Computed values

According to r²SCAN, La diffusion in Rh (bulk) (remark: this method missed its lab check) has an energy barrier for migration of the pair formed by La on a Rh site and a Rh vacancy of 2.06 eV.